First-principles data

- a-In–Ga–Zn–O with cation ratio In:Ga:Zn = 3:2:1, O atom (bonded to 2 Ga and 1 Zn; 3.36 Å from the defect) at interstitial H (charge +1; as a hydroxyl; nearest metals Zn at 2.4 Å, Ga at 2.5 Å, Zn at 2.5 Å, In at 2.9 Å and In at 3.1 Å): HSE06 on r2SCAN geometries (remark: such values missed their lab check; a learned potential made the glass) ¹⁷O quadrupole coupling constant (C_Q) 5.35 MHz
- amorphous In-Zn oxide (In:Zn = 2:1), O atom (bonded to 3 In; to 4 In without the defect; 2.76 Å from the defect) at an O vacancy holding one H (charge +1; as H on metal; the missing O was bonded to 3 In; nearest metals In at 1.7 Å, In at 2.0 Å, In at 3.3 Å, Zn at 3.5 Å and In at 3.6 Å): HSE06 on r2SCAN geometries (remark: such values missed their lab check; a learned potential made the glass; includes a lasting rearrangement of the glass) ¹⁷O quadrupole coupling constant (C_Q) 4.92 MHz
- gallium zinc oxide (amorphous, 2 Ga per 1 Zn), O atom (of a hydroxyl; neighbours Ga at 1.85 Å (which has 4 O), Ga at 2.09 Å (5 O); H at 0.987 Å; 0.99 Å from the defect) at interstitial H (charge +1; as a hydroxyl; nearest metals Ga at 2.3 Å, Ga at 2.4 Å, Ga at 2.6 Å, Zn at 2.6 Å and Zn at 3.0 Å): r2SCAN (remark: such values missed their lab check; a learned potential made the glass) ¹⁷O quadrupole coupling constant (C_Q) 6.23 MHz, electric field gradient asymmetry parameter 0.33
- indium gallium oxide (amorphous, 2 In per 1 Ga), O atom (bonded to 2 In and 1 Ga; 2.87 Å from the defect) (the lower in coupling of 2 such) at interstitial H (charge -1; as H on metal; nearest metals Ga at 1.6 Å, In at 2.1 Å, In at 2.6 Å, In at 3.2 Å and In at 3.5 Å): LAK on r2SCAN geometries (remark: such values missed their lab check; a learned potential made the glass; usually not the lowest form at this charge) ¹⁷O quadrupole coupling constant (C_Q) 4.15 MHz
- gallium zinc oxide (amorphous, 1 Ga per 1 Zn), O atom (bonded to 2 Ga and 1 Zn; 2.87 Å from the defect) at an O vacancy (charge +2; the missing O was bonded to 2 Ga and 1 Zn; nearest metals Ga at 3.0 Å, Zn at 3.0 Å, Ga at 3.0 Å, Ga at 3.0 Å and Ga at 3.7 Å): LAK on r2SCAN geometries (remark: such values missed their lab check; a learned potential made the glass; includes a lasting rearrangement of the glass) ¹⁷O quadrupole coupling constant (C_Q) 3.66 MHz
- gallium zinc oxide (amorphous, 5 Ga per 1 Zn), O atom (bonded to 3 Ga; 3.53 Å from the defect) at an O vacancy (charge 0; the missing O was bonded to 3 Ga; nearest metals Ga at 1.2 Å, Ga at 1.7 Å, Ga at 2.6 Å, Ga at 3.1 Å and Ga at 3.1 Å): r2SCAN (remark: such values missed their lab check; a learned potential made the glass; includes a lasting rearrangement of the glass) ¹⁷O quadrupole coupling constant (C_Q) 5.34 MHz, electric field gradient asymmetry parameter 0.54
- amorphous In-Ga oxide (In:Ga = 1:5), O atom (bonded to 3 Ga; 2.77 Å from the defect) at an O vacancy (charge 0; the missing O was bonded to 3 Ga; nearest metals Ga at 1.4 Å, Ga at 1.7 Å, Ga at 2.1 Å, Ga at 3.1 Å and Ga at 3.6 Å): r2SCAN (remark: such values missed their lab check; a learned potential made the glass; the sign means little, as η is near 1) ¹⁷O quadrupole coupling constant (C_Q) -2.73 MHz, electric field gradient asymmetry parameter 0.91
- amorphous In-Ga-Zn oxide (In:Ga:Zn = 1:4:1), O atom (bonded to 2 Ga and 1 Zn at 1.86 to 1.97 Å), defect-free, quenched sample 7: r2SCAN (remark: such values missed their lab check; a learned potential made the glass) ¹⁷O quadrupole coupling constant (C_Q) 4.06 MHz, electric field gradient asymmetry parameter 0.20
- amorphous In-Ga-Zn oxide (In:Ga:Zn = 2:3:1), O atom (bonded to 1 In and 2 Ga; 3.75 Å from the defect) at an O vacancy holding two H (charge +2; as one H on metal and a hydroxyl; the missing O was bonded to 2 In and 1 Ga; nearest metals Ga at 1.8 Å, In at 2.1 Å, In at 2.5 Å, Ga at 2.9 Å and Zn at 3.1 Å): LAK on r2SCAN geometries (remark: such values missed their lab check; a learned potential made the glass) ¹⁷O quadrupole coupling constant (C_Q) 4.17 MHz